At the LAK on r2SCAN geometries level, an O atom (bonded to 3 In and 1 Ga; 3.59 Å from the defect) at interstitial H (charge +1; as a hydroxyl; nearest metals Ga at 2.5 Å, Ga at 2.6 Å, In at 2.7 Å, In at 2.8 Å and In at 2.9 Å) in non-crystalline In-Ga oxide of metal composition In:Ga = 2:1 (remark: such values missed their lab check; a learned potential made the glass) shows a quadrupole coupling C_Q of ¹⁷O of 1.72 MHz.

At the transition-state theory on optB88-vdW//r2SCAN+rVV10 level, the reaction [C2H2O2]H* + RuO4 → [C2H2O2]ORuO2(OH)* at a full inhibitor layer of acetic acid (bound by AcOH + NH2* → C2H3O2* + NH3; 4.3 per nm²), less one molecule per cell, on NH2/NH-terminated amorphous Si3N4 (4.3 NH2/nm², 4.3 NH/nm²) (1.16 nm² cell, gas at 10 Pa) (remark: not checked against measurements; its edge-sharing tetrahedra may be unusually reactive; one patch of a glass that a learned potential made; the slab has a lower form; with estimated vibrations) shows a log10 of the net rate per site in s⁻¹, ignoring competing reactions (150 °C) of -6.6, a log10 of the net rate per site in s⁻¹, ignoring competing reactions (250 °C) of -5.5 and a log10 of the net rate per site in s⁻¹, ignoring competing reactions (350 °C) of -6.2.

According to scalar-relativistic ωB97M-V, an isolated neutral Cl–Os atom pair (lowest electronic state found, head-on collision, by centre-of-mass energy) (remark: not checked against measurements) has a distance of closest approach (at 300 eV) of 0.830 Å, a distance of closest approach (at 1000 eV) of 0.596 Å and a distance of closest approach (at 3000 eV) of 0.421 Å.

According to PBEsol on HSE06 geometries, an oxygen vacancy defect in sinoite (disilicon dinitride oxide) (charge -1, spin 1/2, about C1 symmetry, nucleus: Si with 3 N at 1.79 to 1.83 Å and 1 Si at 2.38 Å, 2.38 Å from the atom with the most spin) (remark: the isotropic part lacks core polarization) has an isotropic ²⁹Si hyperfine coupling a of -11.7 MHz and an axial ²⁹Si hyperfine coupling b (A∥ = a + 2b) of -17.5 MHz.